DFT results

crystal  symmetry  case  functional  remark  result
pristine am-InGaZnO4 surface  -  surface Ga atom (bonded to H and 3 O; 1.9 Å below the adsorbate-free surface's top heavy atom) beside reacted SiH3(NMe2) (split into C2H8NSi (on O and Zn) and H (on Ga)), coverage = 0.86/nm2  r2SCAN on r2SCAN+rVV10 geometries  one small patch, and a learned potential made the glass; other products may be lower  Bader charge of Ga (ground state) 1.59 e; Bader charge of Ga (with the core hole, counting its charge) 1.97 e
beta-gallium sesquioxide  No. 12  sulfur atom occupying an oxygen lattice site (S_{O}), charge +2, on the O site with 3 Ga at 1.84 to 1.94 Å, atom: Ga with 3 O at 1.80 to 1.84 Å and 1 S at 2.25 Å, 2.2 Å from the defect  r²SCAN  -  Bader charge of Ga (ground state) 1.80 e; change in the Bader charge of Ga (from the perfect crystal) -0.11 e
gallium mononitride  -  arsenic–fluorine complex (As_{N}–F_{N}), charge 0, atom: Ga with 2 N at 1.98 to 1.99 Å, 1 As at 2.33 Å, 1 Ga at 2.48 Å and 1 F at 2.57 Å, 2.3 Å from the defect  r²SCAN  -  Bader charge of Ga (ground state) 0.87 e; change in the Bader charge of Ga (from the perfect crystal) -0.74 e
zinc-blende GaAs  F-43m  interstitial N, charge +1  r²SCAN  -  Bader charge of Ga (one atom 1.9 Å from the defect's centre) 0.86 e; Bader charge of As (mean over 2 atoms 1.9 Å from the defect's centre) 0.02 e; Bader charge of Ga (mean over 2 atoms 3.3 Å from the defect's centre) 0.66 e; Bader charge of As (one atom 3.4 Å from the defect's centre) -0.64 e; Bader charge of Ga (mean over 2 atoms 3.6 Å from the defect's centre) 0.65 e; Bader charge of As (one atom 3.6 Å from the defect's centre) -0.66 e